DFT results

orthorhombic CaMnO(AsO4) [P2_12_12_1] / r2SCAN+U / electrons per atom (filled shells, Mn 3d) 4.9 / band centre from the valence band top (filled shells, Mn 3d) -3.44 eV / electrons per atom (filled shells, As 4s) 0.5 / band centre from the valence band top (filled shells, As 4s) -9.65 eV / electrons per atom (filled shells, As 4p) 1.2 / band centre from the valence band top (filled shells, As 4p) -5.98 eV
CeHf7O16 [P1] / r2SCAN / electrons per atom (filled shells, O 2p) 4.9 / band centre from the valence band top (filled shells, O 2p) -2.34 eV
monoclinic NiP4O12 [C2/c] / r2SCAN+U / electrons per atom (filled shells, Ni 3d) 8.0 / band centre from the valence band top (filled shells, Ni 3d) -3.04 eV / electrons per atom (filled shells, P 3p) 1.1 / band centre from the valence band top (filled shells, P 3p) -5.98 eV / electrons per atom (filled shells, O 2p) 4.9 / band centre from the valence band top (filled shells, O 2p) -3.17 eV
tetragonal La2Ni4InSi3 [P-4m2] / r2SCAN / electrons per atom (filled shells, In 5s) 1.1 / band centre from the Fermi level (filled shells, In 5s) -6.12 eV / electrons per atom (filled shells, In 5p) 2.2 / band centre from the Fermi level (filled shells, In 5p) -3.57 eV / electrons per atom (filled shells, Si 3p) 3.0 / band centre from the Fermi level (filled shells, Si 3p) -3.12 eV